Computed values

| crystal | theory | result |
|---|---|---|
| WSe₂(0001) deposited on BaPdS₂(010) | r2SCAN+rVV10 with HSE06 band edges | valence band offset of WSe₂ with respect to BaPdS₂ -0.387 eV; conduction band offset of WSe₂ with respect to BaPdS₂ -0.173 eV |
| P63/m Si3N4(10-10) on F-43m GaAs(110) | r2SCAN+rVV10 with HSE06 band edges | valence band offset of Si₃N₄ with respect to GaAs -1.22 eV; conduction band offset of Si₃N₄ with respect to GaAs 3.26 eV |
| Fm-3m RbF(100) on P-43m Cu3VSe4(100) | r2SCAN+rVV10 with HSE06 band edges | valence band offset of RbF with respect to Cu₃VSe₄ -3.13 eV; conduction band offset of RbF with respect to Cu₃VSe₄ 2.91 eV |
| Fm-3m CaO(100) on Pnma Sr3SiO(010), fit 2 | r2SCAN+rVV10 with HSE06 band edges | valence band offset of CaO with respect to Sr₃SiO -3.60 eV; conduction band offset of CaO with respect to Sr₃SiO 1.02 eV |
| KMgF₃(100) deposited on WS₂(0001) | r2SCAN+rVV10 with HSE06 band edges | valence band offset of KMgF₃ with respect to WS₂ -3.89 eV; conduction band offset of KMgF₃ with respect to WS₂ 4.41 eV |
| Fm-3m CaS(100) on P4/nmm Ba2OTe(001) | r2SCAN+rVV10 with HSE06 band edges | valence band offset of CaS with respect to Ba₂OTe -0.791 eV; conduction band offset of CaS with respect to Ba₂OTe 0.189 eV |
| Lu₂Ti₂O₇(110) deposited on Lu₂Sn₂O₇(110) | r2SCAN+rVV10 with HSE06 band edges | valence band offset of Lu₂Ti₂O₇ with respect to Lu₂Sn₂O₇ -0.0581 eV; conduction band offset of Lu₂Ti₂O₇ with respect to Lu₂Sn₂O₇ -0.238 eV |
| R-3m YOF(0001) on P4/nmm SrTiN2(001) | r2SCAN+rVV10 with HSE06 band edges | valence band offset of YOF with respect to SrTiN₂ -4.33 eV; conduction band offset of YOF with respect to SrTiN₂ 0.415 eV |
| MgBe₂N₂(101̄1) deposited on ZnSe(100) | r2SCAN+rVV10 with HSE06 band edges | valence band offset of MgBe₂N₂ with respect to ZnSe -0.0317 eV; conduction band offset of MgBe₂N₂ with respect to ZnSe 3.05 eV |
| MgO(100) deposited on InAs(110) | r2SCAN+rVV10 with HSE06 band edges | valence band offset of MgO with respect to InAs -1.42 eV; conduction band offset of MgO with respect to InAs 4.98 eV |
| RbLaS₂(0001) deposited on BaO₂(110) | r2SCAN+rVV10 with HSE06 band edges | valence band offset of RbLaS₂ with respect to BaO₂ 1.50 eV; conduction band offset of RbLaS₂ with respect to BaO₂ 1.07 eV |
| NaF(100) deposited on HgI₂(001) | r2SCAN+rVV10 with HSE06 band edges | valence band offset of NaF with respect to HgI₂ -2.36 eV; conduction band offset of NaF with respect to HgI₂ 4.70 eV |
| P42/nmc HfO2(001) on Fm-3m BaS(100) | r2SCAN+rVV10 with HSE06 band edges | valence band offset of HfO₂ with respect to BaS -2.35 eV; conduction band offset of HfO₂ with respect to BaS 0.889 eV |
| AgBr(100) deposited on PbZrO₃(001) | r2SCAN+rVV10 with HSE06 band edges | valence band offset of AgBr with respect to PbZrO₃ 0.898 eV; conduction band offset of AgBr with respect to PbZrO₃ -0.691 eV |
| P4/nmm SrHCl(001) on Fm-3m PbS(100) | r2SCAN+rVV10 with HSE06 band edges | valence band offset of SrHCl with respect to PbS -2.05 eV; conduction band offset of SrHCl with respect to PbS 2.55 eV |
| LiF(100) deposited on CoAl₂O₄(110), coincidence cell 2 | r2SCAN+rVV10 with HSE06 band edges | valence band offset of LiF with respect to CoAl₂O₄ -4.31 eV; conduction band offset of LiF with respect to CoAl₂O₄ 2.45 eV |
| MgS(100) deposited on TlSe(110) | r2SCAN+rVV10 with HSE06 band edges | valence band offset of MgS with respect to TlSe -1.45 eV; conduction band offset of MgS with respect to TlSe 1.86 eV |
| Ba₄Sb₂O(101) deposited on rhombohedral Al₂O₃(011̄2), coincidence cell 2 | r2SCAN+rVV10 with HSE06 band edges | valence band offset of Ba₄Sb₂O with respect to Al₂O₃ 4.66 eV; conduction band offset of Ba₄Sb₂O with respect to Al₂O₃ -2.58 eV |
| NaF(100) deposited on LuNbO₄(110), coincidence cell 3 | r2SCAN+rVV10 with HSE06 band edges | valence band offset of NaF with respect to LuNbO₄ -2.33 eV; conduction band offset of NaF with respect to LuNbO₄ 1.30 eV |
| MgBr₂(0001) deposited on hexagonal MoS₂(0001), coincidence cell 2 | r2SCAN+rVV10 with HSE06 band edges | valence band offset of MgBr₂ with respect to MoS₂ -2.27 eV; conduction band offset of MgBr₂ with respect to MoS₂ 1.74 eV |
| NiF₂(100) deposited on Te₂SO₇(010) | r2SCAN+rVV10 with HSE06 band edges | valence band offset of NiF₂ with respect to Te₂SO₇ 0.662 eV; conduction band offset of NiF₂ with respect to Te₂SO₇ 1.83 eV |
| NaF(100) deposited on Rb₂PtCl₆(100) | r2SCAN+rVV10 with HSE06 band edges | valence band offset of NaF with respect to Rb₂PtCl₆ -2.21 eV; conduction band offset of NaF with respect to Rb₂PtCl₆ 3.61 eV |
| NaCl(110) deposited on LaBr₃(101̄1), coincidence cell 2 | r2SCAN+rVV10 with HSE06 band edges | valence band offset of NaCl with respect to LaBr₃ -1.17 eV; conduction band offset of NaCl with respect to LaBr₃ 1.12 eV |
| MgO(100) deposited on MgAl₂O₄(100) | r2SCAN+rVV10 with HSE06 band edges | valence band offset of MgO with respect to MgAl₂O₄ 1.92 eV; conduction band offset of MgO with respect to MgAl₂O₄ 1.34 eV |
| BaSe(100) deposited on Y₆WO₁₂(112̄0) | r2SCAN+rVV10 with HSE06 band edges | valence band offset of BaSe with respect to Y₆WO₁₂ 1.79 eV; conduction band offset of BaSe with respect to Y₆WO₁₂ 0.0391 eV |
| KCl(100) deposited on ZnIn₂Te₄(001), coincidence cell 2 | r2SCAN+rVV10 with HSE06 band edges | valence band offset of KCl with respect to ZnIn₂Te₄ -3.70 eV; conduction band offset of KCl with respect to ZnIn₂Te₄ 1.45 eV |
| InSb(100) deposited on BaHI(001) | r2SCAN+rVV10 with HSE06 band edges | valence band offset of InSb with respect to BaHI 1.97 eV; conduction band offset of InSb with respect to BaHI -1.31 eV |
| CaS(100) deposited on LaBr₃(101̄1) | r2SCAN+rVV10 with HSE06 band edges | valence band offset of CaS with respect to LaBr₃ 1.31 eV; conduction band offset of CaS with respect to LaBr₃ 0.303 eV |
| SiO₂(001) [P4₁2₁2] deposited on t-ZrO₂(001) | r2SCAN+rVV10 with HSE06 band edges | valence band offset of SiO₂ with respect to ZrO₂ -0.535 eV; conduction band offset of SiO₂ with respect to ZrO₂ 1.33 eV |
| AgInTe₂(110) deposited on PbTe(110), coincidence cell 2 | r2SCAN+rVV10 with HSE06 band edges | valence band offset of AgInTe₂ with respect to PbTe -0.0998 eV; conduction band offset of AgInTe₂ with respect to PbTe 0.312 eV |
| Cu₃NbSe₄(110) deposited on PbZrO₃(100) | r2SCAN+rVV10 with HSE06 band edges | valence band offset of Cu₃NbSe₄ with respect to PbZrO₃ 0.838 eV; conduction band offset of Cu₃NbSe₄ with respect to PbZrO₃ -0.547 eV |
| ZnO(112̄0) deposited on CaO(100), coincidence cell 2 | r2SCAN+rVV10 with HSE06 band edges | valence band offset of ZnO with respect to CaO -0.555 eV; conduction band offset of ZnO with respect to CaO -3.35 eV |